- Cs2GeMgO4 (space group Pc): r²SCAN splitting of the top two valence bands 0.00 eV
- Na5O6Tc (space group C2/m): r²SCAN splitting of the top two valence bands 0.00 eV
- 4H-I2Pb: r2SCAN+rVV10 splitting of the top two valence bands 0.31 eV
- AgF2O2V (space group P21/m): r²SCAN splitting of the top two valence bands 0.00 eV